Calculated properties

According to vdW-DF3-opt2, monoclinic CuGaSeS [Cc, monoclinic] (remark: doubtful: it includes the strain energy of another functional's geometry) has an energy of mixing from CuGaSe2 and CuGaS2 in the I-42d structure of 4.360 meV/atom.